1. low-density amorphous InGaZnO₄ (5.24 g/cm³), In atom (bonded to 5 O at 2.05 to 2.20 Å), pristine, quenched model 4: r²SCAN (remark: such values missed their lab check, which had only other elements; a learned potential made the glass) quadrupole coupling C_Q of ¹¹⁵In -155 MHz, field-gradient asymmetry η 0.82